DFT results

PBEsol + Boltzmann transport with a constant mean free path predicts that Chevrel-phase lanthanum molybdenum sulfide (cell and coordinates from the r²SCAN meta-GGA) (remark: the same calculation in r2SCAN missed its lab check; so anisotropic that a polycrystal's value can lie far from the mean) has an apparent carrier density from the size of the mean Hall coefficient at 295 K of 0.413 ×10²² cm⁻³ and a Hall mobility at 295 K per nm of mean free path of 3.11 cm²/(V s).
r²SCAN + Boltzmann transport with a constant mean free path predicts that Mg₃Au (P6₃cm) (cell and coordinates from the r²SCAN meta-GGA) (remark: this method missed its lab check; may not be converged; the bands' parts of the mean Hall coefficient nearly cancel, so unequal scattering could change even its sign) has an apparent carrier density from the size of the mean Hall coefficient at 295 K of 6.41 ×10²² cm⁻³ and a Hall mobility at 295 K per nm of mean free path of 0.597 cm²/(V s).
r²SCAN + spin-orbit coupling + Boltzmann transport with a constant mean free path predicts that γ-MoC (P-6m2) (r2SCAN structure) (remark: the same calculation in r2SCAN missed its lab check) has an apparent carrier density from the size of the mean Hall coefficient at 295 K of 1.34 ×10²² cm⁻³ and a Hall mobility at 295 K per nm of mean free path of 2.68 cm²/(V s).
PBEsol + Boltzmann transport with a constant mean free path predicts that SrAlGe (P6̄m2) (cell and coordinates from the r²SCAN meta-GGA) (remark: the same calculation in r2SCAN missed its lab check; the lattice has imaginary phonons at 295 K in one or more functionals; the mean Hall coefficient's sign depends on the scattering that is assumed) has an apparent carrier density from the size of the mean Hall coefficient at 295 K of 5.37 ×10²² cm⁻³ and a Hall mobility at 295 K per nm of mean free path of 0.626 cm²/(V s).
LAK + Boltzmann transport with a constant mean free path gives simple cubic antimony (cell and coordinates from the r²SCAN meta-GGA) (remark: the same calculation in r2SCAN missed its lab check; without dispersion, so weakly bound layers or chains may lie too far apart; the lattice has imaginary phonons at 295 K in one or more functionals) an apparent carrier density from the size of the mean Hall coefficient at 295 K of 24.8 ×10²² cm⁻³ and a Hall mobility at 295 K per nm of mean free path of 0.338 cm²/(V s).
r²SCAN + Boltzmann transport with a constant mean free path gives Li₂La₂Ge₃ (Cmcm) (after r2SCAN structural relaxation, unit cell with a < c < b) (remark: this method missed its lab check; the bands' parts of the mean Hall coefficient nearly cancel, so unequal scattering could change even its sign; so anisotropic that a polycrystal's value can lie far from the mean) an apparent carrier density from the size of the mean Hall coefficient at 295 K of 0.667 ×10²² cm⁻³ and a Hall mobility at 295 K per nm of mean free path of 1.26 cm²/(V s).
LAK + Boltzmann transport with a constant mean free path gives Ti₂Ag (I4/mmm) (cell and coordinates from the r²SCAN meta-GGA) (remark: the same calculation in r2SCAN missed its lab check) an apparent carrier density from the size of the mean Hall coefficient at 295 K of 5.15 ×10²² cm⁻³ and a Hall mobility at 295 K per nm of mean free path of 0.807 cm²/(V s).
r²SCAN + Boltzmann transport with a constant mean free path predicts that Na₂Li₅Sn₄ (R3̄m) (cell and coordinates from the r²SCAN meta-GGA) (remark: this method missed its lab check; so anisotropic that a polycrystal's value can lie far from the mean; numerically unsure, as it hardly conducts in one direction) has an apparent carrier density from the size of the mean Hall coefficient at 295 K of 2.76 ×10²² cm⁻³.